DFT results

rev-vdW-DF2 predicts that hexagonal NbW2Mo3S6Se6 (P-62m, hexagonal) has an energy of mixing ΔE_mix (reference states: WMoS2Se2 and NbMoS2Se2, both in space group P-6m2) of -7.766 meV atom⁻¹.